Simulation summary

| Formula | Symmetry | experiment | Method | Result |
|---|---|---|---|---|
| CsPrHgSe<sub>3</sub> | Cmcm | density = 6.153 g/cm³ (orthorhombic, 153 K, calculated from X-ray cell) | HSE06+D3 | density 6.31 g/cm³; energy above competing phases -4 meV/atom |
| CsGaP | C2/m | - | r2SCAN+rVV10 | density 3.66 g/cm³; energy above competing phases 128 meV/atom; cohesive energy 2.87 eV/atom; states at Fermi level 0.33 per eV per atom |
| Ti3ReRh2 | P4/mmm | - | r²SCAN | density 10.01 g/cm³; energy above competing phases 6 meV/atom; cohesive energy 6.18 eV/atom; states at Fermi level 0.58 per eV per atom |
| Fe<sub>5</sub>Pt<sub>3</sub> | P4/mmm | - | r²SCAN | density 13.36 g/cm³; energy above competing phases 19 meV/atom; cohesive energy 5.30 eV/atom; states at Fermi level 0.62 per eV per atom |
| Cu<sub>16</sub>Cd<sub>8</sub>ZrSn<sub>7</sub>Te<sub>32</sub> | I-42m | - | r2SCAN+rVV10 | density 6.03 g/cm³; energy above competing phases 33 meV/atom; cohesive energy 3.16 eV/atom |
| Ni<sub>7</sub>Si<sub>3</sub> | C2/m | - | revTPSS | density 7.86 g/cm³; states at Fermi level 0.47 per eV per atom |
| KMgAs | P4/nmm | - | r²SCAN | density 2.86 g/cm³; energy above competing phases -123 meV/atom; cohesive energy 2.66 eV/atom |
| Y<sub>2</sub>Ru<sub>2</sub>Si | Immm | - | r²SCAN | density 6.93 g/cm³; energy above competing phases 56 meV/atom; cohesive energy 5.71 eV/atom; states at Fermi level 0.75 per eV per atom |